the gas-phase dissociation SiH3(hfac) → SiH2(hfac) + H, hfac: hexafluoroacetylacetonato / PBE0-D3(BJ)//ωB97X-D3(BJ) (remark: not checked against measurements) / energy required to break the bond at T = 0 K 1.50 eV
monoclinic zirconium dioxide, H_i defect, defect charge +1, concentration 1e20 cm⁻³, carrier-phonon scattering not included / HSE06 (partly with r2SCAN force constants) + T-matrix and Boltzmann transport (remark: the same calculation in r2SCAN missed its lab check on dopants that give free carriers; the defect's scattering is probably a little low; the host's anharmonic force constants fit less well than usual) / average rate of phonon scattering by defects at 1.5 THz 0.24 ns⁻¹ / average rate of phonon scattering by defects at 2 THz 0.79 ns⁻¹ / average rate of phonon scattering by defects at 3 THz 5.8 ns⁻¹ / average rate of phonon scattering by defects at 4 THz 18 ns⁻¹ / average rate of phonon scattering by defects at 6 THz 37 ns⁻¹ / average rate of phonon scattering by defects at 8 THz 45 ns⁻¹
Ni(CH2CHCH2)Cp adsorbed on Ni/Si-terminated NiSi(111) precovered with 2.6 Si per nm², in-plane cell area 1.16 nm² / rev-vdW-DF2 / minimum adsorbate–surface Ni–Si distance 2.24 Å / minimum adsorbate–surface C–Si distance 1.95 Å / max. Ni-C bond length (adsorbate) 2.17 Å / d_max(C-C) within the adsorbate 1.50 Å
IGZO (InGaZnO4) (space group P2/m), (O_i + Si_Ga) complex, row-type Ga/Zn arrangement, net charge +1, symmetry strictly C1 but almost Cs / PBEsol at r2SCAN's lattice / O–O bond length at the defect 1.434 Å / ⟨d(Si–O)⟩ over 4 O neighbors of the defect Si 1.723 Å
the gas-phase reaction Mo(NEt2)4 → Mo(NHEt)(NEt2)3 + C2H4 / transition-state theory on r2SCAN-D4//PBE0-D3(BJ) (remark: not checked against measurements) / decadic logarithm of k∞ in s⁻¹ at a temperature of 200 °C -15.4 / decadic logarithm of k∞ in s⁻¹ at a temperature of 300 °C -10.3 / decadic logarithm of k∞ in s⁻¹ at a temperature of 400 °C -6.7
carbon-doped oxide (SiCOH) with two CH3 for every three Si (amorphous Si27C18O45H54 model), one HF molecule / r2SCAN on r2SCAN+rVV10 geometries (remark: not checked against measurements; the glass is a bond-switching model) / energy of solution at the energetically preferred site (w.r.t. the free gas, negative means bound, median of 5 model cells) -0.45 eV
gas-phase ion-pair formation e⁻ + Zr(OMe)3 → Zr(OMe)2⁺ + OCH3⁻ + e⁻ / r2SCAN-D4//ωB97X-D3(BJ) (remark: not checked against measurements) / thermodynamic threshold energy at 0 K 9.29 eV
wurtzite Al0.75Sc0.25N with Mg on 12.5% of the cation sites and compensating vacancies on 4.17% of the N sites, stress-free, one quasi-random Al30Sc12Mg6N46 cell, uniform polarization reversal through the layered hexagonal structure / HSE06 on r2SCAN+rVV10 geometries / theoretical band gap E_g (at the transition state) 1.5 eV